Calculated properties

Calculations on a 2D sheet of NiO<sub>8</sub>Cl<sub>2</sub> with r²SCAN yield a maximum local spin moment of 1.703 μ_B.